First-principles data

Zr2CN (Pmmn), at the lattice parameters of Nb2CN
functional: PBEsol
electron-phonon coupling constant λ: 0.324
electronic mean free path ℓ at 300 K: 15.63 nm

Sc3TiZn4 (P4/mmm)
functional: r²SCAN
remark: doubtful
electron-phonon coupling constant λ: 0.319

CdAlB4 (Immm), at the lattice parameters of MgAlB4
functional: r²SCAN
electron-phonon coupling constant λ: 0.320
electronic mean free path ℓ at 300 K: 30.44 nm

Ru7Rh (Fm-3m)
functional: PBEsol
electron-phonon coupling constant λ: 0.660
electronic mean free path ℓ at 300 K: 5.923 nm

AuCu4Sn (F-43m)
functional: r²SCAN
electron-phonon coupling constant λ: 0.535
electronic mean free path ℓ at 300 K: 7.726 nm

Zr4Mo (C2/m), on the lattice of Ta4Mo
functional: PBEsol
electron-phonon coupling constant λ: 1.275
electronic mean free path ℓ at 300 K: 1.936 nm

WN (tungsten mononitride) (Pm-3m)
functional: r²SCAN
electron-phonon coupling constant λ: 0.562
electronic mean free path ℓ at 300 K: 6.474 nm

Mo5Sn (Cmmm)
functional: r²SCAN
electron-phonon coupling constant λ: 0.756
electronic mean free path ℓ at 300 K: 2.675 nm

AuZnIn (F-43m)
functional: PBEsol
remark: doubtful: two programs disagree under PBEsol
electron-phonon coupling constant λ: 0.502

Hf4AgGaN2 (P-6m2)
functional: PBEsol
remark: doubtful
electron-phonon coupling constant λ: 0.417

β-LiAl (Fd-3m), +0.75% biaxial strain in the (110) plane
functional: r²SCAN
electron-phonon coupling constant λ: 0.230
electronic mean free path ℓ at 300 K: 13.94 nm

TaW3 (Immm)
functional: r²SCAN
electron-phonon coupling constant λ: 0.162
electronic mean free path ℓ at 300 K: 27.79 nm